Computed values

| formula | symmetry | system | method | result |
|---|---|---|---|---|
| CdHgS2 | Pna21 | (100) surface, 10.8 Å film | DFT (r2SCAN) | surface energy per unit area 0.3 J m⁻² |
| Si2CSn | Fmm2 | (100) surface, 16.5 Å film | DFT (r2SCAN) | ionisation energy 4.9 eV |